Calculated properties

According to r2SCAN+SOC, Cd on the Li site (CdLi) in Li2CaGe in No. 225 (1 in 32) (remark: doubtful: it includes the strain energy of another functional's geometry) has a substitution energy of 1.20 eV.